With PBEsol, we obtain for PtRu₅ (space group P6̄2m) (remark: without LO-TO splitting) a highest zone-center phonon of 260 cm-1.
Calculations on CuRh (space group P4/mmm) with r2SCAN+rVV10 yield a volume of 13 Å³/atom.
Calculations on SnAl₂ZnN₄ (space group Pm) with PBEsol yield a lowest optical phonon at the zone centre (negative if imaginary) of 109.6 cm⁻¹.
With rVV10, we obtain for TiZr₂Se₃Te₃ (space group P3m1) (remark: without LO-TO splitting) a highest zone-center phonon of 245 cm-1.